rubidium sodium indium bromide (RbNaIn2Br8) (I-4m2) by r2SCAN+rVV10 -> magnitude of CQ(Na) 0.758 MHz, highest-frequency Na NQR line 0.379 MHz
Cu4AuBi (F-43m) by r2SCAN meta-GGA -> ΔHf 0.1 eV/atom
BaAs2O6 (P63/mcm) by r2SCAN meta-GGA -> elastic constant C11 257 GPa, elastic constant C12 111 GPa, elastic constant C13 56.0 GPa, elastic constant C33 162 GPa, elastic constant C44 38.3 GPa
tantalum gold sulfide (Ta5AuS) (F-43m) by r2SCAN meta-GGA -> electronic DOS at the Fermi energy 0.50 per eV per atom
intermetallic Mg11In9Ga4 (Cmmm) by r2SCAN meta-GGA -> electronic DOS at the Fermi energy 0.34 per eV per atom
silver nickel fluoride (AgNiF3) (Pnma) by r2SCAN+U -> largest spin magnetic moment in an atom-centered sphere 1.74 Bohr magnetons, average spin splitting within 1 eV below the valence band maximum 0.003 eV, splitting between spin-up and spin-down bands averaged over the bottom 1 eV of empty states 0.005 eV, ΔE (lowest non-altermagnetic order minus lowest altermagnetic order) 8.2 meV per magnetic atom
intermetallic V6MnFe (Pm-3) by r2SCAN + SOC -> spin magnetization 0.19 T
HgBiO2Cl (P21/m) by r2SCAN+rVV10 shifted to the HSE06 gap -> E_onset (direct absorption, α = 1/μm) 3.36 eV, theoretical E_onset − Eg 0.24 eV, E_onset (direct absorption, α = 10/μm) 3.59 eV, direct absorption coefficient at 589 nm 0.00 per μm, η_max of an ideal 0.5 μm thick solar cell (direct transitions only) 1.8 %
MgAg2TeS4 (Imma) by r2SCAN meta-GGA -> 450 nm reflectance 56 %, 550 nm reflectance 50 %, 633 nm reflectance 48 %, 650 nm reflectance 49 %
K3NaPt2O6 (C2/m) by r2SCAN meta-GGA -> average K Bader charge 0.82 e, average Na Bader charge 0.86 e, average Pt Bader charge 1.48 e, average O Bader charge -1.05 e
VNi3Pd2 (Cmmm) by r2SCAN meta-GGA -> real relative permittivity (n² − k²) at 633 nm -19, optical dielectric constant (imaginary part, 633 nm) 40
ReAg3Br6Cl2 (C2/m) by HSE06 hybrid DFT -> theoretical bandgap Eg for a single spin orientation 1.96 eV
intermetallic CrCo2Os (Cmcm) by r2SCAN meta-GGA -> 450 nm reflectance 68 %, 550 nm reflectance 69 %, 633 nm reflectance 68 %, 650 nm reflectance 68 %
intermetallic V5W3 (Cmmm) by r2SCAN meta-GGA -> 400–700 nm absorption cross section per volume of a sphere in water in the small-particle limit 11 μm²/μm³, 700–1350 nm absorption cross section per volume of a sphere in water in the small-particle limit 4.9 μm²/μm³
SnGe2F6 (C2/c) by r2SCAN+rVV10 -> average QTAIM atomic volume of Sn 20.5 Å³, average QTAIM atomic volume of Ge 18.8 Å³, average QTAIM atomic volume of F 14.2 Å³
intermetallic CaYSc2 (P4mm) by r2SCAN meta-GGA -> NN Sc–Sc separation 3.17 Å, distance between the nearest yttrium and scandium atoms 3.33 Å, NN Ca–Ca separation 3.61 Å